Computed values

| Formula | Space group | Case | Functional | Cubic anharmonic force as a percentage of the harmonic force at classical thermal displacements | 4ph percentage of the scattering rate of heat-carrying modes | Wigner coherence term as a percentage of total κL |
|---|---|---|---|---|---|---|
| triclinic ZnGaAlTeSe3 | P1 | 300 K | r²SCAN+rVV10 | 18 | 8 | 1 |